Simulation summary

## pyridine adsorbed on W(110), with half a layer of O in threefold hollows (2×1), coverage 0.88 per nm², intact
r²SCAN+rVV10 results
shortest N_ads–W_surf bond distance: 2.30 Å
largest-magnitude change in C-N bond length on adsorption (signed): 0.016 Å

## imidazole adsorbed on bare monoclinic WO3(001), coverage 0.92 per nm², intact
r²SCAN+rVV10 results
shortest N_ads–W_surf bond distance: 2.29 Å
largest-magnitude change in C-N bond length on adsorption (signed): -0.021 Å